First-principles data

Formula	Symmetry	System	Theory	Remark	net μ_spin per cell [Bohr magnetons]	Maximum spin magnetic moment on a single atom [Bohr magnetons]
orthorhombic dilithium cuprate	Immm	neutral native lithium interstitial (Li_i), periodic cell with 25 atoms	r2SCAN+D4	-	4	0.518
Zr3GeO8	I-42m	Sc substituting for Zr (4-fold site), 1 in 6	GGA-PBEsol	-	0.952	0.092
tetragonal BZO	I4/mcm	nitrogen atom occupying an oxygen lattice site (NO) (site 2 of 2), 16.7% N doping	GGA-PBE	-	1	0.272
Zn2SnGeN4	Pc	neutral Zn vacancy (site 2 of 2), 32-atom cell	PBEsol+U	-	2	0.294
monoclinic ordered Ge0.5Sn1.5SiN4	C2	neutral tin-site vacancy (VSn) (site 2 of 2), periodic cell with 28 atoms	LDA	-	4	0.823
Cs2SnI6	Fm-3m	neutral Sn vacancy, 36-atom cell	GGA-PBE	-	4	0.532
trigonal ordered Hf0.5Zr0.5Se2	P-3m1	chlorine atom occupying a selenium lattice site (ClSe) (site 4 of 4), site fraction 1/24	r2SCAN+rVV10	doubtful	0.456	0.092
triclinic Se2S7	P1	arsenic atom occupying a selenium lattice site (AsSe) (site 2 of 2), 12.5% As doping	LDA	-	1	0.211
triclinic silver manganese phosphate	P-1	tin atom occupying a phosphorus lattice site (SnP) (site 1 of 2), site fraction 1/4	r²SCAN	-	19	4.563
hexagonal ordered MoS0.5Se1.5	P-6m2	chlorine atom occupying a sulfur lattice site (ClS), site fraction 1/6	LDA	doubtful	0.000	0.000
In3Ga2P3As2	Cm	neutral Ga vacancy (next to 3 As and 1 P), 30-atom cell	r²SCAN	-	1.002	0.279
trigonal strontium cerium oxide	P3m1	neutral copper interstitial (Cu_i), biaxial ε_∥ = -1.5%, (0001) plane in the ordered lattice's basis, cell size 45 atoms	GGA-PBE	-	1	0.152